[RPBE] B diffusion along the Σ11 (113)[1-10] symmetric tilt grain boundary in fcc Rh (remark: the same calculation in r2SCAN missed its lab check): relative energy of substitutional B, referenced to the most stable B state there = 1.55 eV, interstitial boron energy relative to the most stable boron state there = 0.00 eV
[RPBE] B diffusion along the Σ3(111)[1-10] symmetric tilt GB in bcc W (remark: the same calculation in r2SCAN missed its lab check): relative energy of substitutional B, referenced to the most stable B state there = 1.38 eV, interstitial boron energy relative to the most stable boron state there = 0.00 eV